DFT results

α-quartz SiO2 (space group P3221), C on Si's site next to P on Si's site, charge +1, atom: C with 3 O at 1.28 to 1.29 Å, part of the defect
functional: HSE06 ΔSCF on r2SCAN geometries
remark: such values missed their lab check
ΔEB(C 1s) relative to C_Si (q = 0): 1.20 eV

clean Mo(110), C atom (in C4H9S; bonded to 2 H, C and S) of reacted BuSH (split into C4H9S (on Mo) and H (on Mo)), at a coverage of 0.89/nm²
functional: PBEsol ΔSCF on r2SCAN+rVV10 geometries
remark: not checked against measurements; other products may be lower
core-level C 1s binding-energy shift (relative to C bonded to 2 H, C and S in gaseous BuSH, after adding the adsorbate-free surface's work function): -1.76 eV

H_fcc/Ru(0001) at θ_H = 1, C atom (in C5H9N2, which has no bond to the surface; bonded to H and 2 N) of reacted 1,3-dimethylimidazol-2-ylidene (turned into C5H9N2 (with H from the slab, with no bond to the surface)), at a coverage of 0.99/nm²
functional: PBEsol ΔSCF on r2SCAN+rVV10 geometries
remark: not checked against measurements; other products may be lower; a charge-transfer final state, so the main line may lie higher
core-level C 1s binding-energy shift (relative to C bonded to 2 N in gaseous IMe, after adding the adsorbate-free surface's work function): 1.78 eV

silicon (100) surface in the 2×1 reconstruction with one hydrogen atom bonded to each dimer atom, C atom (in C6H10; bonded to 2 H and 2 C; one of 2 alike) of reacted 3-hexyne (inserted into a surface Si-Si bond), at a coverage of 0.85/nm²
functional: PBEsol ΔSCF on r2SCAN+rVV10 geometries
remark: not checked against measurements; other products may be lower
core-level C 1s binding-energy shift (relative to C bonded to 2 H and 2 C in gaseous hexyne): -1.75 eV

HfO2 (amorphous, 6.7 surface F per nm²), C atom (bonded to H and 2 C; one of 5 alike) of intact adsorbed aniline, at a coverage of 0.84/nm²
functional: PBEsol ΔSCF on r2SCAN+rVV10 geometries
remark: not checked against measurements; one small patch, and a learned potential made the glass; the surface is metastable, as it has a lower form
core-level C 1s binding-energy shift (relative to C bonded to H and 2 C in gaseous aniline, 1.39 and 1.39 Å from its heavy neighbours): 0.57 eV

Al2O3(0001) (α phase, clean surface), C atom (bonded to 2 F and C, and to O of the surface) of intact adsorbed hexafluorobutadiene, at a coverage of 0.73/nm²
functional: PBEsol ΔSCF on r2SCAN+rVV10 geometries
remark: not checked against measurements
C 1s binding energy minus that of C bonded to 2 F and C in gaseous C4F6: 0.53 eV

NH2- and NH-covered beta-phase Si3N4(0001) (6.0 and 6.0 per nm², respectively), C atom (in C12H30HfN3; bonded to 3 H and C; one of 6 alike) of the adsorbed product of the step N-H* + Hf(NEt2)4 → N-Hf(NEt2)3* + HNEt2, at a coverage of 0.67/nm²
functional: HSE06 ΔSCF on r2SCAN+rVV10 geometries
remark: not checked against measurements; the product may have lower forms
core-level C 1s binding-energy shift (relative to C bonded to 3 H and C in gaseous Hf(NEt2)4): -1.14 eV